Simulation summary

crystal & space group & system & theory & remark & result \\
\hline
intermetallic ZrGaAl₂ & I4/mmm & pressurized to 5 GPa & HSE & without LO-TO splitting & highest zone-center phonon 320 cm-1 \\
zirconium titanium zinc silicide (Zr₃Ti₃Zn₂Si) & P6̄2m & - & r2SCAN+SOC & - & density of states within about 0.2 eV of the Fermi level 1.277 states/eV per atom \\
nickel lithium antimonide (Ni₄LiSb) & C2/m & - & LDA & - & formation energy -0.13 eV/atom \\
intermetallic Cu₆AuAl & P6̄m2 & - & LDA & doubtful & density of states within about 0.2 eV of the Fermi level 0.248 states/eV per atom \\